Simulation summary

the reaction MoOF3(g) + e⁻ → MoOF2⁺(g) + F(g) + 2e⁻ was studied in PBE0-D3(BJ)//ωB97X-D3(BJ) (remark: not checked against measurements), where its reaction threshold energy from thermochemistry at 0 K equals 14.13 eV.

the gas-phase ion-pair formation e⁻ + MoCl2(NCMe) → MoCl2⁻ + MeCN⁺ + e⁻ (NCMe: acetonitrile) was studied in PBE0-D3(BJ)//ωB97X-D3(BJ) (remark: not checked against measurements), where its reaction threshold energy from thermochemistry at 0 K equals 11.20 eV.

the gas-phase dissociative electron attachment e⁻ + Al(iPr)Cl → AlCl + iPr⁻ was studied in B2GP-PLYP-D3(BJ)//ωB97X-D3(BJ) (remark: not checked against measurements), where its reaction threshold energy from thermochemistry at 0 K equals 1.41 eV.

Within B2GP-PLYP-D3(BJ)//ωB97X-D3(BJ), the gas-phase ion-pair formation e⁻ + NiH(acac) → Ni(acac)⁺ + H⁻ + e⁻ (acac: acetylacetonato) (remark: not checked against measurements) is found to have a reaction threshold energy from thermochemistry at 0 K of 8.99 eV.